DFT results

first transition state in the aqueous cleavage of the B-O bond of [B(OH)3-OSiH3]⁻ (a cluster model of borosilicate glass) by H3PO4, 3 further explicit waters, etchant at 1 mol/L, dissociative path; at this point: B-O breaks | B3LYP-D4/C-PCM | B-O bond distance (bond to the leaving group) 1.813 Å | magnitude of the imaginary wavenumber 150 cm-1
B2O3 model cluster B(OH)2-OB(OH)2 at the second intermediate of its boron–oxygen bond cleavage by HF in aqueous medium, 3 further explicit waters, etchant at 1 mol/L, associative path; at this point: adduct | B3LYP-D4/C-PCM | B-O bond distance (bond to the leaving group) 1.647 Å | d(B–F) of the new bond 1.400 Å | angle between the newly formed bond and the leaving-group bond 102 °
aqueous [BF3-OH]⁻, reactant state, dash marks the bond to be attacked | B3LYP-D4/C-PCM | B-O bond distance (bond to the leaving group) 1.436 Å
gaseous B(OEt)3, name: triethoxyborane (TEB) | ωB97X-D3(BJ) | B–O distance (center to ligand) 1.369 Å | O–B–O angle 120 °